Computed values

LaGaN<sub>2</sub> in P3<sub>1</sub>21, -3.6% strain applied along the [0001] axis
functional: DFT-HSE06
lattice constant a: 5.715 Å
lattice constant c: 6.285 Å
density: 6.631 g/cm³
mean distance to the nearest neighbour: 2.043 Å
shortest distance from La to its first shell of neighbours: 2.479 Å
longest distance from La to its first shell of neighbours: 2.499 Å

SrSbO<sub>3</sub> in C2/m
functional: DFT-HSE06
lattice constant a: 10.08 Å
lattice constant b: 5.851 Å
lattice constant c: 5.905 Å
density: 5.983 g/cm³
mean distance to the nearest neighbour: 2.127 Å
β of the conventional cell: 124.9 °

AlB2-type PuB<sub>2</sub>, +3% strain applied along the [0001] axis
functional: DFT-PBEsol
remark: not the ground state
lattice constant a: 3.090 Å
lattice constant c: 4.059 Å
density: 13.15 g/cm³
mean distance to the nearest neighbour: 2.090 Å
shortest distance from Pu to its first shell of neighbours: 2.702 Å
longest distance from Pu to its first shell of neighbours: 2.702 Å
experiment: unstrained PuB2 (P6/mmm): density = 12.674 g/cm³ (X-ray density); unstrained PuB2 (hexagonal, P6/mmm): a = 3.19 Å

Fe<sub>7</sub>Pd<sub>9</sub> in I4/mmm
functional: DFT-PBEsol
remark: not the ground state
lattice constant a: 7.729 Å
lattice constant c: 7.190 Å
density: 10.43 g/cm³
mean distance to the nearest neighbour: 2.595 Å
shortest distance from Pd to its first shell of neighbours: 2.575 Å
longest distance from Pd to its first shell of neighbours: 2.766 Å